First-principles data

| Compound | Case | Method | Remark | Result |
|---|---|---|---|---|
| H-covered NiAl(110) at a coverage of 17.3 H atoms/nm², starting from the clean surface | surface area of 0.92 nm² per cell | r2SCAN+rVV10 | from a provisional projection | mean ICOHP of the intact Ni–Al back bonds before modification, for surface Ni bonded to 3 H of the added atoms -1.56 eV; bond-averaged ICOHP for intact back bonds from surface Ni with 3 added H to neighboring Al, after modification -1.11 eV |
| originally bare (0001) face of alpha-Al2O3 after uptake of 5.1 HF molecules per square nanometer | surface area of 1.37 nm² per cell | r2SCAN+rVV10 | a rebuilt layer, which a real surface needn't reach; from a provisional projection | ICOHP before modification, averaged over the intact back bonds between Al and lifted surface O bound to 1 added H -6.94 eV; avg. intact O-Al back-bond ICOHP (after modification, lifted surface O bonded to 1 added H) -6.18 eV |
| clean Al(110) surface after uptake of 1.1 N atoms/nm² | surface area of 0.90 nm² per cell | r2SCAN+rVV10 | from a provisional projection | average back-bond ICOHP to Al before surface modification (bonds that stay intact, surface Al that receives 1 added N) -1.96 eV; ICOHP_avg,after of retained Al–Al back bonds for surface Al coordinated by 1 added N -1.63 eV |
| Br-covered RuAl(110) at a coverage of 12.0 Br atoms/nm², starting from the clean surface | surface area of 1.00 nm² per cell | r2SCAN+rVV10 | a rebuilt layer, which a real surface needn't reach; from a provisional projection; r2SCAN+rVV10's magnetism here may be an artefact | mean ICOHP of the intact Ru–Al back bonds before modification, for surface Ru bonded to 2 Br of the added atoms -1.93 eV; bond-averaged ICOHP for intact back bonds from surface Ru with 2 added Br to neighboring Al, after modification -1.76 eV |
| HF/AlN(10-10) (4.3 molecules nm⁻² adsorbed on the clean surface) | surface area of 0.93 nm² per cell | r2SCAN+rVV10 | from a provisional projection | mean ICOHP of the intact N–Al back bonds before modification, for surface N bonded to 1 H of the added atoms -6.81 eV; bond-averaged ICOHP for intact back bonds from surface N with 1 added H to neighboring Al, after modification -5.54 eV |